Within r²SCAN on HSE06 geometries, Ni at the Ti position in anatase titanium(IV) oxide (charge +2, spin 1, about C2 symmetry, nucleus: Ti with 6 O at 1.87 to 2.37 Å, 2.37 Å from the atom with the most spin, mean of 2 alike) (remark: hardly checked against measurements for such a metal; a lower, rearranged state exists; in a test radical the isotropic part was over 25% off the all-electron value) is found to have an A_iso(⁴⁷Ti) of 0.95 MHz and a dipolar hyperfine constant T for ⁴⁷Ti (A∥ = a_iso + 2T) of -0.05 MHz.